When the (0001) surface of IrMn₃Nb₂ in No. 194 is calculated with r2SCAN, the surface energy per unit area is 2.51 J m⁻². We ran r2SCAN on the (001) surface of AlZn₂AgS₄ in No. 121 and found that its surface energy per unit area is 0.63 J m⁻².